Computed values

Task: estimate the r2SCAN result for Na2ZnB6 in P4/mmm.
Answer: volume 12.9 Å³/atom

Q: What does r²SCAN+rVV10 give for Na2Ca2N in P-3m1?
A: The volume is 28.4 Å³/atom.